Simulation summary

Q: What does DFT (LDA) give for zinc germanium nitride (ZnGeN2) [P-6m2]?
A: The average DOS within approximately ±0.2 eV of the Fermi level is 0.386 states/eV per atom and the average v_F is 3.290 10⁵ m/s.

Task: estimate the DFT (LDA) result for Al1 Na1 Si1 [P4/nmm] (uniaxial strain ε = +0.75% along [001]).
Answer: average DOS within approximately ±0.2 eV of the Fermi level 0.147 states/eV per atom, strain energy per atom 0.261 meV/atom and axial stress under uniaxial loading (tensile positive) 0.475 GPa

Task: estimate the MACE-MPA-0 (machine-learned potential) result for Ag3 Cu3 Sn2 [P-6m2] (uniaxial strain ε = -1.2% along [1-100]).
Answer: strain energy per atom 0.397 meV/atom and axial stress under uniaxial loading (tensile positive) -0.633 GPa

Q: What does DFT-PBEsol give for Ru1 W1 [R-3m]?
A: The ρ is 16.20 g/cm3, the mean NN distance is 2.736 angstrom, the cell length a is 2.752 angstrom, the cell length c is 13.36 angstrom and the mean bond length between the Ru site and its 12 nearest neighbours is 2.744 angstrom.